Formula; Symmetry; System; Method; Remark; Result
In2N4ScY; P4mm, no. 99; uniaxially strained by -1% along [001]; PET-OMAD-S (machine-learned potential); -; "total energy per atom referenced to zero strain 0.977 meV per atom; uniaxial stress (tension positive) -2.405 GPa"
BaSrBi2S5; Cm; -; DFT (r2SCAN); -; "crystal density 5.018 g/cm³; average distance from each atom to its closest neighbor 2.816 Å; cell parameter a 14.46 Å; cell parameter along the b axis 5.316 Å; c-axis lattice parameter 8.481 Å; angle β between the conventional lattice vectors a and c 125.4 °"
InMnSn; P4/nmm; -; DFT (PBEsol); -; "C33 160.1 GPa; C44 37.00 GPa; maximum site-projected spin moment 3.044 μB; Hill-averaged Poisson ratio 0.246; v_L (polycrystal) 3.797 km s⁻¹; transverse sound velocity v_t of the polycrystalline aggregate 2.203 km s⁻¹"
HfTiCo2W2; Imm2; -; DFT (r2SCAN); without LO-TO splitting; maximum zone-center phonon frequency (no LO-TO splitting) 312 1/cm
AlCoMoNi; Pmmm; -; DFT (PBEsol); -; "DOS within ~0.2 eV of E_F 1.196 states/eV per atom; Fermi velocity averaged over the Fermi surface 2.399 10⁵ m/s; spin polarization ratio near the Fermi energy 16.61 %; Voigt–Reuss–Hill shear modulus 59.23 GPa; Hill Young's modulus E_H 161.9 GPa; maximum site-projected spin moment 0.752 μB"
Hf2N2Se; P-3m1, no. 164; -; hybrid DFT (HSE06); -; calculated min. direct gap 2.831 eV
Ag3Bi6Ni2Pt; R-3, no. 148; +0.5% biaxial strain parallel to (0001); r2SCAN+SOC; -; "DOS within ~0.4 eV of E_F 0.386 states/eV per atom; total energy per atom referenced to zero strain 0.408 meV per atom; ⟨σ_∥⟩ (tension positive) 0.536 GPa"
SrLa2S2F4; I4/mmm; -; DFT (PBEsol); -; calculated electronic band gap 1.67 eV